Simulation summary

amorphous InZnO_x (In/Zn = 5/1), H atom (of a hydroxyl; nearest O at 1.005 and 1.56 Å; its O has Zn at 1.91 Å (which has 5 O), In at 2.10 Å (5 O)) at interstitial H (charge -1; as a hydroxyl; nearest metals Zn at 2.3 Å, Zn at 2.6 Å, In at 2.7 Å, In at 2.7 Å and In at 3.0 Å)
functional: LAK on r²SCAN geometries
remark: such values missed their lab check, which had only other elements; a learned potential made the glass; it may ionize in a larger cell; metals trap two of the electrons, and in HSE06 such forms are almost never as stable as charge +1; includes a lasting rearrangement of the glass
C_Q (e²qQ/h) of ²H: 0.171 MHz
electric field gradient asymmetry parameter: 0.12

cluster of 6 Ir atoms on the bare monoclinic ZrO2(-111) surface, lowest-energy structure found, unreacted with the surface
functional: r²SCAN+rVV10
remark: this method missed its lab check; the program warned about an electronic state
E/atom above the bulk metal: 2.44 eV
mean adsorption energy per atom relative to free atoms (positive = exothermic): 5.13 eV

pristine (111) facet of Ni, ordered monolayer of the thiol C11H24S (R-SH → RS* + ½ H2, R = undecyl), 3.85 molecules per square nanometre, with 1 in the computational cell
functional: r²SCAN+rVV10 on rev-vdW-DF2 geometries
remark: not checked against measurements; uncertain by about 0.2 μB
FM slab spin moment difference, coated minus uncoated: -0.3 μB per molecule

single Ag adatom on the bare anatase TiO2(101) surface
functional: r²SCAN+rVV10
remark: this method missed its lab check on barriers; a lower route may have been missed
minimum activation energy for surface diffusion by hopping: 0.784 eV

reaction of TiCl4 with HBr to form TiBrCl3 and HCl in the gas phase
functional: r²SCAN-D4//ωB97X-D3(BJ)
remark: the same calculation in ωB97M-V missed its lab check on activation energies
ΔH‡ (298 K, singlet path, vs. separated reactants): 38.8 kJ mol⁻¹

HfO2(-111) (monoclinic, fluorinated, 18.3 F/nm²), one impact of a neutral 25 eV He atom, normal incidence, impact parameters 1.14 Å to F (1.0 Å above the surface) and 1.30 Å to Hf (0.5 Å below), slab at 0 K, depth measured from the topmost host atom, positive inward
functional: r²SCAN molecular dynamics
remark: the total energy wasn't well conserved; one trajectory, not a mean
potential energy change ΔV at 0.4 fs along the trajectory: 0.01 eV
potential energy change ΔV at 2.2 fs along the trajectory: 0.08 eV
potential energy change ΔV at 4.1 fs along the trajectory: 0.78 eV
potential energy change ΔV at 6.1 fs along the trajectory: 3.58 eV
potential energy change ΔV at 8.1 fs along the trajectory: 4.02 eV
potential energy change ΔV at 10.2 fs along the trajectory: 3.23 eV

alpha-Al2O3, Ga_Al–Cu_i complex, charge 0, spin 1/2, about C3 symmetry, nucleus: Cu with 1 Ga at 2.10 Å, 6 O at 2.12 to 2.17 Å and 1 Al at 2.28 Å, part of the defect, 2.1 Å from the atom with the most spin
functional: PBEsol on HSE06 geometries
remark: transition-metal guests' couplings missed their lab check; this charge is never the stable one; the orbital term is left out, and may be large
anisotropic part (A∥ − A_iso)/2 of the ⁶³Cu hyperfine interaction: 66.3 MHz

α-cristobalite SiO2(101) with 4.9 single silanols per nm², C atom (in C6H13O3V; bonded to 3 H and C; C-C 1.52 Å; one of 2 alike) of the adsorbed product of the step O-VO(OiPr)2* + H → O-VO(OiPr)(OCMe2)* + H2 (earlier: VO(OiPr)3 binds at O-H and loses OiPr as iPrOH), coverage 0.61 per nm²
functional: HSE06 ΔSCF on r²SCAN+rVV10 geometries
remark: its lab check passed, but had no case like this; the product may have lower forms
BE(C 1s) relative to E_vac of the surface prior to adsorption (single-line experimental calibration): 289.78 eV